Computed values

Sn₄NiPd in P4/mmm | hybrid DFT (HSE06) | V/N 21.3 Å3/atom
TlCsTe in P3m1 | DFT (PBEsol) | static dielectric constant 11.1
NiIr₂ScB in P4/mmm | SevenNet-0 (machine-learned potential) | Voigt–Reuss–Hill shear modulus 37.95 GPa | Hill Young's modulus E_H 106.5 GPa | C11 338.4 GPa | C12 70.44 GPa | C13 125.5 GPa | C33 339.6 GPa
AlSc₃O₆ in R-3 | DFT (PBEsol) | V/N 10.9 Å3/atom
Al₂AsPSe₈ in C2 | rVV10 | formation enthalpy -0.31 eV per atom
SnGaAlI₆ in R3, +0.5% strain applied along the [1-100] axis | HSE06+D3(BJ) | calculated direct band gap 2.842 eV | strain energy 0.062 meV atom⁻¹ | uniaxial tensile stress (negative in compression) 0.100 GPa
AlInPSb in R3m, fixed InAlAsSb cell | DFT (r2SCAN) | lowest zone-center optical phonon frequency (negative if imaginary) 39.67 cm-1
MgYCu2 in Fm-3m | revTPSS | formation enthalpy -0.14 eV per atom
PdTa₂Si₂ in Immm, fixed Zr₂PdSi₂ cell | DFT (r2SCAN) | lowest zone-center optical phonon frequency (negative if imaginary) 31.16 cm-1
B3NP2 in Imm2, -1.5% uniaxial strain along [010] | DFT (r2SCAN) | calculated direct band gap 1.437 eV
Ga3AlAs3Sb in R3m | DFT (LDA) | V/N 23.6 Å3/atom
Ca2MgSbAs in Cmc21 | PET-OMAD-S (machine-learned potential) (remark: without LO-TO splitting) | top zone-centre optical mode 291 cm-1
CsRb2KH4 in P4/mmm | PBEsol+D3(BJ) (remark: without LO-TO splitting) | top zone-centre optical mode 693 cm-1
K2SrI4 in C2/m | DD-r2SCANH | calculated band gap 6.21 eV
RuGe₂ in C2/m, +1% strain applied along the [100] axis | r2SCAN+rVV10 | V/N 15.5 Å3/atom
Zn₂Ni₃Ca in P6/mmm | DFT (PBEsol) | V/N 14.3 Å3/atom
Ag₈Cr in I4/mmm | DFT (r2SCAN) | V/N 17.2 Å3/atom
CdPt₃ in Pm-3m, fixed Pt₃Ag cell | DFT (LDA) | electronic density of states near the Fermi level (within about 0.2 eV) 0.967 states/eV per atom
GaB2NSb2 in P3m1 | DFT (LDA) | formation enthalpy 0.05 eV per atom
B3 beryllium sulfide | DFT (PBEsol) | V/N 14.1 Å3/atom
Ga2SiO5 in Cmcm | DFT (PBEsol) (remark: without LO-TO splitting) | top zone-centre optical mode 910 cm-1
AuCa₂Sb in Fm-3m | hybrid DFT (HSE06) | calculated band gap 0.36 eV
RuPdZn2 in P4/mmm | PET-OMAD-S (machine-learned potential) | lowest zone-center optical phonon frequency (negative if imaginary) 68.34 cm-1
TlK₂Cl₃ in Immm | DFT (LDA) | bulk modulus 27 GPa